formula, symmetry, method, result
PdIrNb, Cmcm, r²SCAN, Bader partial charge averaged over Nb sites 1.53 e; Bader partial charge averaged over Ir sites -1.08 e; Bader partial charge averaged over Pd sites -0.45 e
VLiPO4, Cmcm, r²SCAN+U, conduction-band effective mass 1.40 m₀